Simulation summary

HISS predicts that TiCu₂Ge in No. 123 has an elastic constant C33 of 166.4 GPa, an elastic constant C44 of 68.34 GPa and a Poisson's ratio (Hill average) of 0.302. HISS gives Nb₄AlGeC₂ in No. 187 an elastic constant C33 of 321.5 GPa, an elastic constant C44 of 179.1 GPa and a Poisson's ratio (Hill average) of 0.256. DFT-r2SCAN predicts that Ba₃SiGe₂O₉ in No. 166 has an elastic constant C33 of 353.1 GPa, an elastic constant C44 of 61.51 GPa, an energy of mixing from BaSiO3 and BaGeO3 in the R-3m structure of -23.32 meV/atom, a Poisson's ratio (Hill average) of 0.250, a longitudinal speed of sound in a polycrystal of 6.181 km/s and a transverse speed of sound in a polycrystal of 3.567 km/s. DFT-r2SCAN gives Ta₃RhPt₂ in No. 123 an elastic constant C33 of 455.7 GPa, an elastic constant C44 of 145.6 GPa, a Poisson's ratio (Hill average) of 0.314, a longitudinal speed of sound in a polycrystal of 4.779 km/s, a transverse speed of sound in a polycrystal of 2.488 km/s and an elastic Debye temperature of 329.2 K.